With r²SCAN, we obtain for Ca3Ga3TaSi2O14 in P321 a maximum polar LO phonon wavenumber of 1038 1/cm.
Calculations on BiMgO3 in R-3 with r²SCAN yield a maximum polar LO phonon wavenumber of 632 1/cm.
Calculations on NH4CdCl3-type rubidium lead iodide with r2SCAN and r2SCAN+rVV10 yield a maximum polar LO phonon wavenumber of 124 1/cm.
Calculations on Cs₂PSe₅ in P1̄ with r2SCAN and r2SCAN+rVV10 yield a maximum polar LO phonon wavenumber of 483 1/cm.
With r2SCAN and r2SCAN+rVV10, we obtain for BiSb3Se6 in P21/m a maximum polar LO phonon wavenumber of 215 1/cm.
Calculations on RbC₄N₅ in P2₁/c with r²SCAN yield a maximum polar LO phonon wavenumber of 2302 1/cm.
With r2SCAN and r2SCAN+rVV10, we obtain for Ba6Te3Se2S in C2/m a maximum polar LO phonon wavenumber of 192 1/cm.
Calculations on Ag₆ZnF₈ in R3̄ with r²SCAN yield a maximum polar LO phonon wavenumber of 392 1/cm.